First-principles data

[HSE12s] Ca2Eu2As2O [I4/mmm], 1 + 1 superlattice (remark: doubtful): computed electronic band gap = 1.0 eV
[hybrid DFT (HSE06)] CoLaSiP [P4/nmm]: computed electronic band gap = 0.0 eV
[hybrid DFT (HSE06)] In2TeSe [R3m]: computed electronic band gap = 0.0 eV
[hybrid DFT (HSE06)] Zn2Pb2PBi2Sb [P1]: computed electronic band gap = 0.0 eV
[hybrid DFT (HSE06)] Hg2CuLa [Cmcm]: computed electronic band gap = 0.0 eV
[DFT-PBEsol] AuAgK2Rb2P2 [C2], periodic 1/1 multilayer: computed electronic band gap = 1.0 eV
[Hartree-Fock] AgCuCaSr3Sb2 [Pmm2], periodic 1/1 multilayer (remark: doubtful): computed electronic band gap = 3.8 eV
[DFT (r2SCAN)] LaSCl (lanthanum sulfochloride) [P4/nmm]: computed electronic band gap = 1.5 eV
[hybrid DFT (HSE06)] Al4Au3Ba2As [P-4m2]: computed electronic band gap = 0.0 eV
[HSEsol] MgCaSbI, 2D sheet, bilayer, parallel stacking, I over Sb: computed electronic band gap = 2.1 eV
[hybrid DFT (HSE06)] Pb2AgMgLa4 [P4/mmm], periodic 3/3 multilayer: computed electronic band gap = 0.0 eV
[MGGAC] SnAlTa3Zr [Aem2], periodic 1/1 multilayer: computed electronic band gap = 0.0 eV